## chalcopyrite ZnSiAs2 [I-42d], Co substituting for Si, 1 in 10
LDA results
total spin moment m_s of the cell: 0.998 μ_B
maximum spin magnetic moment on a single atom: 0.731 μ_B

## tetragonal Cs3Au2I [P4/mmm], Zn-on-Au substitution (Zn_Au), 25% Zn-doped
AM05 results
remark: doubtful
total spin moment m_s of the cell: 0.216 μ_B
maximum spin magnetic moment on a single atom: 0.011 μ_B

## In4AlAs3Sb2 [P1], Hf substituting for In (site 2 of 4), 1 in 12
r2SCAN results
remark: doubtful: the moment doesn't fit the electron count, so bands are partly filled on this k-mesh
total spin moment m_s of the cell: 0.668 μ_B
maximum spin magnetic moment on a single atom: 0.268 μ_B

## tetragonal BiSbOS2 [P4/nmm], P-on-S substitution (P_S) (1-fold site), 25% P-doped
rVV10 results
remark: doubtful: the moment doesn't fit the electron count, so bands are partly filled on this k-mesh
total spin moment m_s of the cell: 0.836 μ_B
maximum spin magnetic moment on a single atom: 0.384 μ_B

## tetragonal Bi2OS2 [P4/nmm], C-on-S substitution (C_S) (4-fold site), 12.5% C-doped
r2SCAN+D3(BJ) results
remark: doubtful: the moment doesn't fit the electron count, so bands are partly filled on this k-mesh
total spin moment m_s of the cell: 1 μ_B
maximum spin magnetic moment on a single atom: 0.757 μ_B

## hexagonal Tl3CO3F [P63/m], Hg-on-Tl substitution (Hg_Tl), 1-in-12 replacement
DD-r2SCANH results
remark: doubtful
total spin moment m_s of the cell: 0.000 μ_B
maximum spin magnetic moment on a single atom: 0.000 μ_B

## InGa2B2As5 [Cm], neutral As vacancy (site 1 of 5), 30-atom cell
LDA results
remark: doubtful: the moment doesn't fit the electron count, so bands are partly filled on this k-mesh
total spin moment m_s of the cell: 0.841 μ_B
maximum spin magnetic moment on a single atom: 0.533 μ_B

## monoclinic Ag2CdSiS3Se [Cm], Sb-on-Se substitution (Sb_Se), 1-in-4 replacement
r2SCAN results
total spin moment m_s of the cell: 1 μ_B
maximum spin magnetic moment on a single atom: 0.251 μ_B

## rhombohedral Cd2In2O5 [R3m], neutral vacancy on the In sublattice (V_In) (5-fold site), 36-atom simulation cell
PBEsol results
total spin moment m_s of the cell: 3 μ_B
maximum spin magnetic moment on a single atom: 0.299 μ_B

## orthorhombic Sr2SnO4 [Cmce], Nb-on-Sn substitution (Nb_Sn), 1-in-4 replacement
PBEsol results
remark: doubtful: the moment doesn't fit the electron count, so bands are partly filled on this k-mesh
total spin moment m_s of the cell: 0.833 μ_B
maximum spin magnetic moment on a single atom: 0.390 μ_B

## orthorhombic Cu3PS2Se2 [Pmn21], Sb-on-Se substitution (Sb_Se) (site 1 of 2), 1-in-8 replacement
PBEsol results
remark: doubtful: the moment doesn't fit the electron count, so bands are partly filled on this k-mesh
total spin moment m_s of the cell: 0.629 μ_B
maximum spin magnetic moment on a single atom: 0.100 μ_B

## trigonal Sn3Br2I4 [P-3m1], Se-on-Br substitution (Se_Br), 12.5% Se-doped
BEEF-vdW results
remark: doubtful
total spin moment m_s of the cell: 0.908 μ_B

## tetragonal LiCd2InTe4 [I-42m], Sn-on-In substitution (Sn_In), 1-in-4 replacement
r2SCAN results
remark: doubtful: the moment doesn't fit the electron count, so bands are partly filled on this k-mesh
total spin moment m_s of the cell: 0.502 μ_B
maximum spin magnetic moment on a single atom: 0.075 μ_B

## monoclinic CsLiCdO2 [C2/m], neutral H interstitial defect (H_i), 30-atom simulation cell
mTASK results
remark: doubtful
total spin moment m_s of the cell: 1 μ_B

## LiCa2RuO6 [P21/c], neutral Li vacancy, 40-atom cell
HISS results
total spin moment m_s of the cell: 3 μ_B
maximum spin magnetic moment on a single atom: 0.658 μ_B

## rhombohedral CuNi2TeO6 [R3], Li-on-Cu substitution (Li_Cu), 1-in-4 replacement
HSE06 results
remark: doubtful
total spin moment m_s of the cell: 4 μ_B
maximum spin magnetic moment on a single atom: 1.710 μ_B